Simulation summary

Crystal; Symmetry; Functional; Remark; Energy of mixing from Hf3ZrO and Ti3ZrO in the Pm-3m structure [meV/atom]
tetragonal HfTi₂ZrO; #123; LDA; doubtful: it includes the strain energy of another functional's geometry; 12.16